{"formula": "La–Si co-doped polar o-phase HfO2 (Pca2_1) with La on 12.5% and Si on 6.25% of cation sites, compensated by vacancies on 3.12% of O sites", "case": "zero external stress, one Hf26La4Si2O62 SQS supercell, one domain, index 1 for the long axis and 3 for the polar axis, pointing along P relative to fluorite", "xc": "r²SCAN+rVV10", "remark": "not checked against measurements", "elastic tensor component C11 [GPa]": 300, "elastic tensor component C22 [GPa]": 345, "elastic tensor component C33 [GPa]": 332, "elastic tensor component C23 [GPa]": 132, "elastic tensor component C13 [GPa]": 102, "elastic tensor component C12 [GPa]": 137}
{"formula": "initially bare Ir(100), after adsorbing 3.4 O per nm²", "case": "removal of one surface atom as IrO2(g), 1.18 nm² cell", "xc": "RPBE//r²SCAN+rVV10", "remark": "not checked against measurements; an upper bound", "removal energy at the easiest site found, with any ligands taken from the surface [eV]": 4.93}
{"formula": "alpha-aluminium oxide", "sg": "R-3c", "case": "pair made of a La atom occupying an Al lattice site and H at an interstitial site, charge +1, atom: O with 1 H at 0.99 Å, 3 Al at 1.93 to 2.15 Å and 1 La at 2.59 Å, 1.0 Å from the defect", "xc": "r²SCAN ΔSCF", "remark": "such values missed their lab check", "O 1s core-level binding energy shift from the defect-free crystal [eV]": 2.21, "initial-state contribution to the O 1s core-level shift relative to the perfect crystal [eV]": 2.09, "final-state contribution to the O 1s core-level shift relative to the perfect crystal [eV]": 0.12}
{"formula": "Sn-doped GaP (F-43m, 3.9×10²⁰ cm⁻³, 1.56% of Ga sites substituted)", "case": "periodic charge-neutral doping, pristine r2SCAN lattice constants, SOC not included", "xc": "LAK on r²SCAN geometries", "remark": "not checked against measurements; the sampled k-points may miss some valleys", "EF − E_CBM [eV]": 0.130}